Simulation summary

We ran PBEsol ΔSCF on HSE06 geometries on an N atom (bonded to 4 Si at 1.75 to 1.93 Å; 2.1 Å from the defect's centre; 4.2 Å into the amorphous Si3N4 from the interface at the N face (000-1) of Al0.25Ga0.75N) at an N vacancy (charge +1; 4.0 Å into the amorphous Si3N4 from the interface at the N face (000-1) of Al0.25Ga0.75N) in a stack of Si<sub>3</sub>N<sub>4</sub>/Al<sub>0.25</sub>Ga<sub>0.75</sub>N system (polar Al<sub>0.25</sub>Ga<sub>0.75</sub>N orientations) (remark: atoms' shifts narrowly missed their lab check; one small model of the interface; includes this model's interface dipole) and found that its N 1s binding energy shift referenced to the average in the interior of defect-free Al<sub>0.25</sub>Ga<sub>0.75</sub>N is 1.60 eV, its N 1s initial-state shift with respect to the average binding energy in the interior of the Al<sub>0.25</sub>Ga<sub>0.75</sub>N without the defect is 1.10 eV and its core-hole relaxation part of the N 1s chemical shift with respect to the mean line inside the defect-free Al<sub>0.25</sub>Ga<sub>0.75</sub>N is 0.50 eV.
When the product complex of the gas-phase ligand exchange TiHCpCl2 + SiH4 → TiH2CpCl + SiH3Cl (singlet) is calculated with ωB97M-V//ωB97X-D3(BJ) (remark: not checked against measurements), the H − H(separated reactants) at 298 K is 52.2 kJ/mol.